SmCo3Ga2 [P6/mmm]
functional: DFT (PBE)
volume: 15.2 Å3/atom